Calculated properties

Calculations on AlGaAs₂ [P3m1] with LDA yield a Hill shear modulus of 43.13 GPa, a Young's modulus (Voigt–Reuss–Hill average) of 108.4 GPa, a C11 of 137.8 GPa, a C12 of 48.81 GPa and a C13 of 33.49 GPa.